DFT (r2SCAN) gives LiY3Rh2 [P-3m1] a real part of the dielectric constant at a wavelength of 633 nm of -3.6 and an ε″(633 nm) of 14.
DFT (r2SCAN) predicts that NiRh<sub>5</sub>Zn<sub>4</sub> [P4/mmm, tetragonal] has a real part of the dielectric constant at a wavelength of 633 nm of -3.7 and an ε″(633 nm) of 17.
DFT (r2SCAN) gives Y<sub>2</sub>CTe [R-3m, rhombohedral] a real part of the dielectric constant at a wavelength of 633 nm of 9.8 and an ε″(633 nm) of 9.3.
DFT (r2SCAN) predicts that Co2RuInC [P4/mmm] has a real part of the dielectric constant at a wavelength of 633 nm of 1.1 and an ε″(633 nm) of 22.
DFT (r2SCAN) gives Sc<sub>4</sub>TiN<sub>4</sub> [I4/m, tetragonal] a real part of the dielectric constant at a wavelength of 633 nm of 0.50 and an ε″(633 nm) of 4.4.
r2SCAN+rVV10 predicts that Th3BSe2 [C2/m] has a real part of the dielectric constant at a wavelength of 633 nm of 2.2 and an ε″(633 nm) of 8.1.
DFT (r2SCAN) gives LaTaN<sub>2</sub> [R-3m, rhombohedral] a real part of the dielectric constant at a wavelength of 633 nm of -12 and an ε″(633 nm) of 9.0.
DFT (r2SCAN) predicts that Ca2Cu3ZnSn4 [P-4m2] has a real part of the dielectric constant at a wavelength of 633 nm of 1.1 and an ε″(633 nm) of 12.
DFT (r2SCAN) predicts that Ta<sub>2</sub>CAs [P6<sub>3</sub>/mmc, hexagonal] has a real part of the dielectric constant at a wavelength of 633 nm of 0.04 and an ε″(633 nm) of 22.
DFT (r2SCAN) gives ScVRu2 [Fm-3m] a real part of the dielectric constant at a wavelength of 633 nm of 0.80 and an ε″(633 nm) of 36.
DFT (r2SCAN) gives Sr2Pt4AuSi3 [P-4m2] a real part of the dielectric constant at a wavelength of 633 nm of -6.7 and an ε″(633 nm) of 13.
DFT (r2SCAN) predicts that PdIn8Sn2 [C2/m] has a real part of the dielectric constant at a wavelength of 633 nm of -30 and an ε″(633 nm) of 28.
DFT (r2SCAN) predicts that Mo<sub>5</sub>Cr<sub>3</sub> [Cmmm, orthorhombic] has a real part of the dielectric constant at a wavelength of 633 nm of 3.0 and an ε″(633 nm) of 34.
DFT (r2SCAN) predicts that Ca<sub>2</sub>CuSn<sub>3</sub> [Pmm2, orthorhombic] has a real part of the dielectric constant at a wavelength of 633 nm of 6.7 and an ε″(633 nm) of 23.
DFT (r2SCAN) predicts that MgPdCuAu [Pmmm] has a real part of the dielectric constant at a wavelength of 633 nm of -13 and an ε″(633 nm) of 14.
r2SCAN+rVV10 predicts that TiCuBi [Pmma] has a real part of the dielectric constant at a wavelength of 633 nm of 3.2 and an ε″(633 nm) of 20.
DFT (r2SCAN) gives Ni<sub>2</sub>SiP [Pmmn, orthorhombic] a real part of the dielectric constant at a wavelength of 633 nm of -3.6 and an ε″(633 nm) of 14.
DFT (r2SCAN) gives La<sub>2</sub>RhGe<sub>3</sub> [Fmmm, orthorhombic] a real part of the dielectric constant at a wavelength of 633 nm of 6.4 and an ε″(633 nm) of 19.
DFT (r2SCAN) gives Mg<sub>14</sub>CuSb [P-6m2, hexagonal] a real part of the dielectric constant at a wavelength of 633 nm of -31 and an ε″(633 nm) of 19.
DFT (r2SCAN) gives YHfCu<sub>2</sub>Sn<sub>2</sub> [P-3m1, trigonal] a real part of the dielectric constant at a wavelength of 633 nm of 3.5 and an ε″(633 nm) of 19.
DFT (r2SCAN) predicts that HfRh<sub>4</sub>Zn<sub>2</sub>Ge [P4/mmm, tetragonal] has a real part of the dielectric constant at a wavelength of 633 nm of 11 and an ε″(633 nm) of 18.
DFT (r2SCAN) gives ZrAuAl [P-62m] a real part of the dielectric constant at a wavelength of 633 nm of 6.3 and an ε″(633 nm) of 23.
DFT (r2SCAN) gives Cr<sub>4</sub>RuIr [F-43m, cubic] a real part of the dielectric constant at a wavelength of 633 nm of -2.5 and an ε″(633 nm) of 45.
DFT (r2SCAN) predicts that CaYPtCu [Amm2, orthorhombic] has a real part of the dielectric constant at a wavelength of 633 nm of -6.0 and an ε″(633 nm) of 14.